- O vacancy near the interface of HfO2/SiO2 on Si(001) (model 2), 1.0 Å into the amorphous SiO2 from interface 3, the second interface of SiO2 with HfO2, at a site bonded to 2 Si: HSE06 (remark: one site in one model) spin-only total magnetic moment of the supercell, charge state +2 0.00 μB, d_min(Si–Si) across the vacancy, q = +2 5.80 Å
- an O vacancy with added 2 H near the interface of Si4O5N2 on Si(001), 0.6 Å into the amorphous Si4O5N2 from interface 1: HSE06 (remark: one site in one model) spin-only total magnetic moment of the supercell, charge state 0 0.00 μB